Relaxed structures from a DFT study of the reaction AlH(CH3)2* → Al(CH3)2* + H* on Al-terminated γ-TiAl(110) precovered with 8.8 Cl per nm²

They can include metastable forms and reference structures, such as a clean host or a free molecule. Learned potentials proposed many of the starting structures, and made any amorphous part.

A slab (Al48Cl12Ti36), relaxed in rev-vdW-DF2 with the first 48 atoms held:
96
Lattice="12.1905 0 0 -4.0635 11.2331 0 0 0 27.5" pbc="T T F"
Al 0 1.404 6
Al 4.064 1.404 6
Al 8.127 1.404 6
Al 0 4.212 6
Al 4.064 4.212 6
Al 8.127 4.212 6
Al 0 7.021 6
Al 4.064 7.021 6
Al 8.127 7.021 6
Al 0 9.829 6
Al 4.064 9.829 6
Al 8.127 9.829 6
Ti 2.032 0 7.404
Ti 6.095 0 7.404
Ti 10.159 0 7.404
Ti 2.032 2.808 7.404
Ti 6.095 2.808 7.404
Ti 10.159 2.808 7.404
Ti -2.032 5.617 7.404
Ti 2.032 5.617 7.404
Ti 6.095 5.617 7.404
Ti -2.032 8.425 7.404
Ti 2.032 8.425 7.404
Ti 6.095 8.425 7.404
Al 0 1.404 8.808
Al 4.064 1.404 8.808
Al 8.127 1.404 8.808
Al 0 4.212 8.808
Al 4.064 4.212 8.808
Al 8.127 4.212 8.808
Al 0 7.021 8.808
Al 4.064 7.021 8.808
Al 8.127 7.021 8.808
Al 0 9.829 8.808
Al 4.064 9.829 8.808
Al 8.127 9.829 8.808
Ti 2.032 0 10.212
Ti 6.095 0 10.212
Ti 10.159 0 10.212
Ti 2.032 2.808 10.212
Ti 6.095 2.808 10.212
Ti 10.159 2.808 10.212
Ti -2.032 5.617 10.212
Ti 2.032 5.617 10.212
Ti 6.095 5.617 10.212
Ti -2.032 8.425 10.212
Ti 2.032 8.425 10.212
Ti 6.095 8.425 10.212
Al 8.126 1.422 11.553
Al 8.105 4.226 11.577
Al 4.089 7.004 11.589
Al 8.131 7.05 11.634
Al 4.078 9.793 11.56
Al -0.001 1.435 11.69
Al 4.038 1.375 11.703
Al 4.055 4.175 11.658
Al -0.029 4.255 11.697
Al 0.023 7.02 11.713
Al -0.01 9.814 11.722
Al 8.145 9.834 11.68
Ti 10.066 0.001 12.888
Ti 2.18 11.194 12.927
Ti 6.103 2.767 12.953
Ti 1.978 2.865 13.04
Ti 10.079 2.884 13.006
Ti 6.125 5.588 12.997
Ti 9.994 5.616 13.023
Ti 2.152 5.655 13.007
Ti 6.095 8.41 12.989
Ti 1.995 0.003 13.093
Ti -2.019 8.394 13.059
Ti 2.16 8.415 13.105
Al 4.205 6.981 14.328
Al 8.108 1.389 14.371
Al 4.283 9.83 14.415
Al 8.001 4.189 14.454
Al 4.751 1.369 14.711
Al 7.445 9.84 14.703
Al 11.075 1.318 14.868
Al 4.944 4.195 14.906
Cl 1.411 4.452 15.005
Cl -1.418 6.828 15.016
Al 7.21 7 14.957
Cl 2.338 1.507 15.065
Al -1.15 4.003 15.147
Cl -2.375 9.752 15.096
Al 1.211 7.271 15.207
Al 1.747 9.967 15.314
Cl 7.899 2.617 16.376
Cl 11.425 0.044 16.72
Cl 3.691 9.843 16.697
Cl 4.724 0.133 16.762
Cl 4.364 4.213 16.968
Cl 7.714 7.046 17.038
Cl -1.145 4.198 17.263
Cl 1.213 7.044 17.322
